Calculated properties

Compound & System & Functional & Remark & C_Q(⁷¹Ga) [MHz] \\
\hline
melt-quenched amorphous InGaZnO4 (quench rate 270 K/ps) & Ga atom (bonded to 4 O at 1.83 to 1.86 Å), defect-free, quenched sample 3 & LAK on r2SCAN geometries & such values missed their lab check; a learned potential made the glass & 9.5 \\